Calculated properties

r2SCAN+rVV10 predicts that a surface Al atom (bonded to 9 Al, and to Al of the adsorbate; level with the adsorbate-free surface's top heavy atom; one of 2 alike) beside the adsorbed product of the step AlMe2(OiPr) → AlMe(OiPr)* + Me* on adsorbate-free Al(111) (θ = 0.91 nm⁻²) (remark: the product may have lower forms) has a minimum Al–Al bond length of 2.76 Å, a longest Al–Al bond length of 2.97 Å and an Al–Al(adsorbate) bond length of 2.64 Å.